formula & method & remark & activation energy for adatom hopping on the upper terrace [eV] & E_a for hopping along the step foot [eV] & activation energy for hopping down over the step edge, starting at the upper edge [eV] & excess energy of the hop-down transition state over the terrace-hop transition state [eV] & exchange barrier for interlayer transport down the step, measured from the upper-edge site [eV] & ΔE_ES for the exchange mechanism, E_TS(descent) − E_TS(terrace) [eV] \\
\hline
a single Cu adatom at a close-packed step, with Sn in every second site of its edge, of Cu(100) & GGA-PBEsol & the same calculation in r2SCAN+rVV10 missed its lab check on barriers; the adatom is metastable, as it's lower once it enters or rearranges the surface; the added element's arrangement is assumed & 0.631 & 0.421 & 0.823 & 0.299 & 0.269 & -0.255 \\